{"formula": "FrTlMnF5", "sg": "Pmmm, #47", "xc": "hybrid DFT (HSE06)", "calculated band gap [eV]": 4.16}
{"formula": "RbCu2Zn2As3", "sg": "P-4m2", "xc": "PET-OMat-S (machine-learned potential)", "elastic stiffness c44 [GPa]": 16.66, "ν (Hill average)": 0.312, "polycrystalline longitudinal elastic wave velocity vl [km s⁻¹]": 3.238, "speed of sound (shear waves, polycrystal) [km s⁻¹]": 1.691, "Debye temperature ΘD from the average sound velocity [K]": 202.6}
{"formula": "VPtAl", "sg": "P63/mmc, #194", "xc": "MACE-MPA-0 (machine-learned potential)", "B0 [GPa]": 156}
{"formula": "Rb3K2AuSb2", "sg": "R-3m, #166", "xc": "r2SCAN+SOC", "mean atomic volume [Å^3/atom]": 38.7}
{"formula": "Li2Bi2O2SSe", "sg": "P4mm, #99", "xc": "SevenNet-l3i5+D3(BJ) (machine-learned potential)", "G_VRH [GPa]": 30.14, "Young's modulus (Voigt–Reuss–Hill average) [GPa]": 79.51, "elastic stiffness c11 [GPa]": 133.6, "elastic stiffness c12 [GPa]": 60.94, "elastic stiffness c13 [GPa]": 48.18, "elastic stiffness c33 [GPa]": 92.53}
{"formula": "Sc3FeSe6", "sg": "R-3", "xc": "DFT (r2SCAN)", "mean atomic volume [Å^3/atom]": 23.9}
{"formula": "MgScNO", "sg": "Pbcm, #57", "case": "pressurized to 4.5 GPa", "xc": "hybrid DFT (HSE06)", "a-axis lattice constant [Å]": 7.260, "length of lattice vector b [Å]": 6.050, "unit cell dimension c [Å]": 4.356, "crystal density [g/cm3]": 3.446, "mean distance to the closest neighbouring atom [Å]": 2.030, "minimum first-shell distance around N [Å]": 2.067}
{"formula": "Pt3ZrTeSe7", "sg": "P3m1", "case": "+1.5% uniaxial strain along [11-20]", "xc": "GFN1-xTB (tight binding)", "DOS within ~0.4 eV of EF [states/eV per atom]": 0.562}
{"formula": "Nb4CrOsB4", "sg": "P4/m, #83", "xc": "DFT (r2SCAN)", "remark": "doubtful: it includes the strain energy of another functional's geometry", "E_f [eV per atom]": -0.66}
{"formula": "Mg2LaTaO6", "sg": "R-3, #148", "case": "[11-20] axis strained uniaxially by +2%", "xc": "N12", "calculated band gap [eV]": 4.14}
{"formula": "C3H7NO2Te", "sg": "P212121", "xc": "rVV10", "remark": "doubtful", "hole conductivity effective mass (directional harmonic mean) [m_0]": 4.808}
{"formula": "Sc4AsTeSeS", "sg": "Imma", "case": "Imma order with 100% unlike pairs", "xc": "DFT (r2SCAN)", "DOS within ~0.4 eV of EF [states/eV per atom]": 0.451, "ΔE vs. P2/m order [meV per atom]": 6.183}
{"formula": "SrCaIrPtSn4", "sg": "Amm2, #38", "xc": "optB88-vdW", "DOS within ~0.2 eV of EF [states/eV per atom]": 0.403}
{"formula": "Cd2Hg6S5Se3", "sg": "P3m1, #156", "xc": "PET-OMat-S+D3(BJ) (machine-learned potential)", "B0 [GPa]": 53}
{"formula": "Ir2GeSi", "sg": "P4/nmm", "xc": "PET-OMat-S (machine-learned potential)", "E_f [eV per atom]": -0.27}
{"formula": "SrAg2Se2", "sg": "C2/c", "xc": "DFT (PBEsol)", "remark": "doubtful: it relaxed to a cell whose proportions differ from the given one's by over 8%", "calculated band gap [eV]": 0.42}